DFT results

Formula  System  Functional  Remark  Result
the gas-phase protolysis W(CH3)6 + HI → W(CH3)5I + CH4  -  ωB97M-V//ωB97X-D3(BJ)  -  ratio of the Eckart tunneling-corrected to the uncorrected rate constant for the highest TS at 100 °C 1; ratio of the Eckart tunneling-corrected to the uncorrected rate constant for the highest TS at 200 °C 1; ratio of the Eckart tunneling-corrected to the uncorrected rate constant for the highest TS at 300 °C 1; ratio of the Eckart tunneling-corrected to the uncorrected rate constant for the highest TS at 400 °C 1
α-cristobalite SiO<sub>2</sub>(101) with a single-silanol density of 4.9 nm⁻²  reaction La-O-H* + ZrCl4 → La-O-ZrCl3* + HCl (next cycle's ligand exchange; following O-H* + LaCp3 → O-La(C5H5)2* + CpH and then O-La(C5H5)2* + H2O → O-La(C5H5)(OH)* + CpH and then O-La(C5H5)(OH)* + H2O → O-La(OH)2* + CpH; the grafted La is bonded to two O and two OH of the surface), calculated in a cell of 1.63 square nanometers  r2SCAN+rVV10  this method missed its lab check on barriers; a lower path may exist; the starting surface has a lower form  E<sub>act</sub> (adsorbed reactants → TS) 1.19 eV; transition-state energy relative to the separated reactants -1.07 eV; reverse barrier from an intermediate 0.33 eV; overall energy barrier including desorption (largest rise from any state to a subsequent one) 1.48 eV
polar orthorhombic (Pca21) ZrO2 with N on 3.12% of the anion sites and compensating vacancies on 1.56% of the O sites  (001) film at 0% biaxial strain, Zr32O61N2 cell, uniform polarization reversal with the polar and spacer layers swapping roles  HSE06 on r2SCAN+rVV10 geometries  not checked against measurements  polarization switching barrier 48.1 meV per formula unit
product complex of the gas-phase ligand exchange PtH2(MeCp)(CH3) + AlH3 → PtH3(MeCp) + AlH2(CH3)  total electron spin 0  PW6B95-D3(BJ)//ωB97X-D3(BJ)  not checked against measurements  enthalpy at 298 K with respect to the infinitely separated reactants -124.1 kJ mol⁻¹